formula	case	method	remark	result
titanium substitution for molybdenum at the MoSi2(110)/Si(001) interface	1.12·10¹⁴ at./cm²	DFT-HSE06	another sort of site lies lower; an idealized interface; the same calculation in r2SCAN failed its lab check	electron barrier 0.76 eV; hole barrier 0.39 eV
amorphous Zr0.8La0.2O1.63N0.18 on GaN	-	r²SCAN with hybrid band edges	a learned potential made the glass	hole barrier 0.318 eV
I4/mmm XeF2(101) on R-3c InF3(01-12)	-	r²SCAN+rVV10 with HSE06 band edges	-	valence offset (film less substrate) 2.34 eV; conduction offset (film less substrate) -0.22 eV
CoSi2(110)/Si(110) interface with Al substituted for Si	1.59·10¹⁴ at./cm²	DFT-HSE06	an idealized interface; the same calculation in r2SCAN failed its lab check	shift of the electron barrier (doped less clean) 0.04 eV
monoclinic Ga2Se3(010) on a rhombohedral MgAl2Se4(0001) substrate	-	r²SCAN+rVV10 with HSE06 band edges	-	valence offset (film less substrate) -0.36 eV; conduction offset (film less substrate) -0.26 eV
β-Ga1.25Al0.75O3/β-Al0.5In0.25Ga1.25O3 heterojunction on a (010) β-Ga2O3 substrate	-	a dielectric-dependent hybrid + spin-orbit coupling	-	electron barrier from the first layer into the second -0.542 eV; calculated first layer's gap 5.781 eV; calculated second layer's gap 5.172 eV
trigonal Te(10-10) with a tetragonal Nb3Si2(111) overlayer	-	r²SCAN+rVV10	-	shortest distance across 2.57 Å; interface dipole -0.47 eV
largely disordered MoTl in contact with a-ZrO2, with 2 interfacial O atoms per nm²	-	DFT-r2SCAN	a learned potential made the glass	work function of the parted electrode 4.588 eV; unrelaxed work of separation 1.885 J/m²
ZnO(11−20) (wurtzite structure) with a Pb(111) overlayer	-	r²SCAN+rVV10	this method failed a lab check: a work of adhesion's change between two substrates	work of separation 0.73 J/m²; work of adhesion (at most twice the metal's surface energy) 0.73 J/m²; contact angle 56 degrees
Pmc21 ScAlN2(010) [wurtzite (10-10)] on I4/mmm Ca4Sb2O(001)	-	r²SCAN+rVV10	-	work of separation 1.08 J/m²; shortest distance across 2.52 Å; interface dipole -1.53 eV
Ni2Si in contact with Si(001), with As segregated at the interface	-	r²SCAN with HSE06 band edges	this method failed its lab check	electron barrier 0.52 eV; hole barrier 0.60 eV
crystalline MoZrN2 in contact with a-HfO2	-	r²SCAN with HSE06 band edges	a learned potential made the glass; doubtful	hole barrier 4.272 eV
crystalline Mo3Os on amorphous HfO2 with 4.5 O/nm² between them	-	DFT-r2SCAN	a learned potential made the glass	work function of the parted electrode 5.227 eV; unrelaxed work of separation 2.607 J/m²
rhombohedral KLaO2(0001) on a tetragonal HfO2(101) substrate	-	r²SCAN+rVV10 with HSE06 band edges	-	valence offset (film less substrate) 5.21 eV; conduction offset (film less substrate) 4.03 eV
largely disordered IrTi in contact with a-HfO2	-	r²SCAN with HSE06 band edges	a learned potential made the glass; doubtful	hole barrier 3.964 eV
trigonal MgCl2(0001) with a cubic TiC(100) overlayer	-	r²SCAN+rVV10	this method failed a lab check: work of separation	work of separation 0.30 J/m²
PtSn in contact with In2AsP(110)	-	r²SCAN with HSE06 band edges	this method failed its lab check	electron barrier 0.10 eV; hole barrier 0.65 eV
rhombohedral ZnSnF6(01-12) with a hexagonal Er(0001) overlayer	-	r²SCAN+rVV10	this method failed a lab check: work of separation	work of separation 5.91 J/m²
monoclinic TaAs2(20-1)/tetragonal AgAlSe2(110) contact	-	r²SCAN+rVV10 with HSE06 band edges	this method failed a lab check: a barrier's change between two metals on one substrate	electron barrier 0.89 eV; hole barrier 1.42 eV
In2Se3-tet/CdI2 van der Waals heterostructure	-	r²SCAN+rVV10 with HSE06 band edges	-	electron barrier from the lower sheet into the upper -0.445 eV
orthorhombic CuSe2(010) with a hexagonal Pd2Si(11-21) overlayer	-	r²SCAN+rVV10	-	work of separation 1.06 J/m²; shortest distance across 2.30 Å; contact potential -0.11 eV
amorphous B0.9Ga0.1O1.5 on GaN	-	r²SCAN with hybrid band edges	a learned potential made the glass; this method failed a lab check: barrier for electrons	electron barrier 4.288 eV
tetragonal Zr3GeO8(001) with a tetragonal OsAl2(001) overlayer	-	r²SCAN+rVV10	-	work of separation 2.36 J/m²; shortest distance across 1.73 Å; interface dipole -0.92 eV
tetragonal Sr2TiO4(001) with a cubic NiAl(110) overlayer	-	r²SCAN+rVV10	-	shortest distance across 1.86 Å; interface dipole 3.35 eV
Fm-3m LaH2(110) on F-43m YPtSb(110)	-	r²SCAN+rVV10	this method failed a lab check: work of separation	work of separation 1.36 J/m²
rhombohedral KNdS2(10-14) with a hexagonal NbN(10-10) overlayer	-	r²SCAN+rVV10	-	shortest distance across 2.34 Å; interface dipole 1.61 eV
rhombohedral NaInS2(10-14) with a tetragonal ZrSiS(001) overlayer	-	r²SCAN+rVV10	this method failed a lab check: work of separation	work of separation 0.32 J/m²
ZrRuSi in contact with Si(001)	-	DFT-r2SCAN	-	interface energy 1.00 J/m²
In0.375Al0.375Ga0.25As0.6875P0.3125/In0.125Ga0.875As0.8125P0.1875 heterojunction on a (001) GaAs0.6875Sb0.3125 substrate	-	HSE06 + spin-orbit coupling	-	electron barrier from the first layer into the second -0.291 eV; hole barrier from the first layer into the second -0.325 eV; calculated first layer's gap 1.596 eV; calculated second layer's gap 0.980 eV
Sb in place of Ge at the interface of NiGe(101) on Ge(111)	1.79×10¹⁴ per cm²	DFT-HSE06	an idealized interface; the same calculation in r2SCAN failed its lab check	electron barrier 0.54 eV; hole barrier 0.21 eV
monoclinic Zn3Mo2O9(101) with a monoclinic ScTaO4(11-1) overlayer	-	r²SCAN+rVV10	-	work of separation 1.01 J/m²; shortest distance across 1.97 Å; interface dipole 0.51 eV
a-Si0.6Hf0.4O2/GaN heterojunction	-	r²SCAN with hybrid band edges	a learned potential made the glass; this method failed a lab check: barrier for electrons	electron barrier 3.202 eV